PBEsol on HSE06 geometries gives an O interstitial ($\mathrm{O_{i}}$) in alpha-Al$_2$O$_3$ (charge +2, spin 1, about C1 symmetry, nucleus: Al with 6 O at 1.77 to 1.94 Å, 1.87 Å from the atom with the most spin) (remark: a lower, rearranged state exists; the ground state is unsure; the sign means little, as η is near 1) a quadrupole coupling constant C$_Q$(²⁷Al) of 4.90 MHz.